| compound | case | functional | remark | core-level C 1s binding-energy shift (relative to C bonded to 3 H and O in gaseous Si(nPr)(OMe)3) [eV] | initial-state part of the C 1s shift (relative to C bonded to 3 H and O in gaseous Si(nPr)(OMe)3) [eV] | final-state (screening) part of the C 1s shift (relative to C bonded to 3 H and O in gaseous Si(nPr)(OMe)3) [eV] |
|---|---|---|---|---|---|---|
| SiO2(101) (α-cristobalite, single SiOH: 4.9 nm⁻²) | C atom (in C2H6O2Si; bonded to 3 H and O; one of 2 alike) of the adsorbed product of the step O-Si(nPr)(OMe)2* + H → O-Si(OMe)2* + C3H8 (earlier: Si(nPr)(OMe)3 binds at O-H and loses OMe as MeOH), coverage 0.61 per nm² | r2SCAN ΔSCF on r2SCAN+rVV10 geometries | not checked against measurements; the product may have lower forms | 0.12 | 0.75 | -0.63 |